Calculations on the (110) surface plane of Hf3Ti2N5 [I4/mmm] (8.8 Å film) with DFT-HSE06 (remark: doubtful: it includes the strain energy of another functional's geometry) yield a surface formation energy of 1.50 J/m^2. With DFT-r2SCAN, we obtain for YPd2Cu [Fmmm] a computed bandgap energy of 0.00 eV. Calculations on InGa3P2As2 [Pmm2] with DFT-r2SCAN yield a lattice parameter a of 3.996 Å, a unit cell dimension b of 4.008 Å and a c of 11.38 Å. Calculations on neutral Ta on the Ni site in TaRhNi4 [F-43m] (24-atom cell, from the pure elements) with DFT-HSE06 (remark: doubtful: it includes the strain energy of another functional's geometry) yield a ΔEf of -0.43 eV. With DFT-HSE06, we obtain for B substituting for C (site 3 of 3) in Ti4TaAl2C3 [R3m] (1 in 12) a DOS within ~0.4 eV of EF of 0.269 states/eV per atom. Calculations on a (010) film of Ag2PdF4 (about 9 Å thick (on the ordered crystal's own axes), with Br for the outermost F) with DFT-HSE06 yield a valence band maximum below the vacuum level of 6.71 eV. Calculations on the (110) surface of NbCo4Al5 [P4/mmm] (8.0 Å film) with DFT-r2SCAN yield a DOS within ~0.2 eV of EF of 0.653 states/eV per atom. Calculations on a neutral O vacancy (site 4 of 7) in Al2GeSiO7 [Cc] (44-atom cell, from the pure elements) with MACE-MPA-0 (machine-learned potential) yield a ΔEf of 5.23 eV. Calculations on the (11-20) surface of SrNiCuSi [R3m] (4.0 Å film) with DFT (LDA) (remark: doubtful: it includes the strain energy of another functional's geometry) yield a surface formation energy of 1.58 J/m^2. With DFT-PBEsol, we obtain for the (11-20) surface plane of NbV2C2 [R-3m] (6.0 Å film) an average nearest-neighbor distance ⟨dNN⟩ of 1.975 Å, a geometric slab thickness excluding atomic radii of 4.527 Å and a minimum interatomic distance of 1.880 Å. Calculations on Mg2GaAl2 [P2/m] with DFT-PBEsol yield a cell volume per atom of 18.6 Å³ per atom. With DFT-HSE06, we obtain for a neutral Ir vacancy (site 2 of 7) in Fe3Ir13 [Amm2] (32-atom cell) (remark: doubtful) a total spin magnetic moment of the cell of 21.06 Bohr magnetons. With PBEsol+DMFT, we obtain for a (0001)-cut slab of Ru4Co (about 11 Å thick ({111} on the underlying cubic axes)) a max. long-lived d moment (PM state) of 0.524 Bohr magnetons, a max. instantaneous d moment of 1.610 Bohr magnetons and a mass enhancement m*/m of 1.415. Calculations on HgZnS2 [R3m] with DFT (LDA) yield a computed bandgap energy of 0.40 eV. Calculations on the (10-10) surface plane of FeCo3Pd2 [P-3m1] (6.8 Å film) with DFT-PBEsol yield a surface formation energy of 2.15 J/m^2. With DFT (LDA), we obtain for Pd4Cu3Ga2 [P-3m1] a DOS within ~0.2 eV of EF of 0.237 states/eV per atom. With HSE12s, we obtain for the (100) surface plane of AcOBr [P4/nmm] (10.7 Å film) a computed direct gap Eg,dir of 4.833 eV. With DFT-r2SCAN, we obtain for a neutral Al vacancy (next to 4 Cu and 4 Ni) in Ni3CuAl4 [Pmmm] (32-atom cell) a DOS within ~0.4 eV of EF of 0.364 states/eV per atom. Calculations on Ag substituting for vanadium (12-fold site) in V5Se4 [I4/m] (1 in 15) with DFT-HSE06 yield a DOS within ~0.4 eV of EF of 0.483 states/eV per atom. Calculations on the (001) surface plane of Ti5TaRu6 [Immm] (13.0 Å film) with DFT-HSE06 (remark: doubtful: it includes the strain energy of another functional's geometry) yield a surface formation energy of 2.85 J/m^2. With mBEEF, we obtain for CaRu2CP [Cmcm] a DOS within ~0.2 eV of EF of 0.402 states/eV per atom. Calculations on Ta substituting for Mo (site 1 of 2) in Mo2RhCo5 [Amm2] (1 in 8) with DFT-PBEsol (remark: doubtful: the average over energy may be far from the value at the Fermi level itself, and can even change the other way) yield a DOS within ~0.4 eV of EF of 0.880 states/eV per atom and a spin polarization around the Fermi energy of -1.93 %. With DFT-PBEsol, we obtain for the (110) surface of CaAuInGa [Cmc21] (8.3 Å film) a surface formation energy of 1.01 J/m^2. With optB88-vdW, we obtain for V2SeS3N6Cl4 [P1] (remark: doubtful: it includes the strain energy of another functional's geometry) an enthalpy of mixing ΔH_mix from the P-1 end members VS2N3Cl2 and VSe2N3Cl2 of -3.836 meV atom⁻¹. With DFT-r2SCAN, we obtain for P substituting for Te in MgHgSeTe [Pmm2] (1 in 8) a computed largest energy gap near the Fermi level of 0.836 eV and a computed energy separation between the highest filled and lowest empty states of 0.000 eV. Calculations on a neutral Cr-on-Ni antisite in Cr2NiB2 [P4/mbm] (40-atom cell) with MN15-L yield a DOS within ~0.4 eV of EF of 0.651 states/eV per atom. With HSEsol, we obtain for the (010) surface of Nb5Ru6Pd [Immm] (10.1 Å film) (remark: doubtful: it includes the strain energy of another functional's geometry) a surface formation energy of 2.66 J/m^2. Calculations on CrTiSiN [R3m] with PBEsol+DMFT yield a max. long-lived d moment (PM state) of 1.405 Bohr magnetons, a max. instantaneous d moment of 2.365 Bohr magnetons and a mass enhancement m*/m of 2.129. With SCAN+rVV10, we obtain for Sn2Ge3SeTe4 [R3m] an orientationally averaged effective hole mass (harmonic average) of 0.360 m_0. With DFT-PBEsol, we obtain for the (100) surface plane of ScAgTe2 [P-421m] (13.4 Å film) a surface formation energy of 0.53 J/m^2. Calculations on In substituting for Ge (site 4 of 12) in Ge3Si [R3m] (1 in 36) with DFT-HSE06 yield a computed energy separation between the highest filled and lowest empty states of 0.000 eV. With MS-B86bl, we obtain for the (100) surface plane of Fe2RhAu [I4/mmm] (3.8 Å film) a net spin moment of 1.81 Bohr magnetons per atom.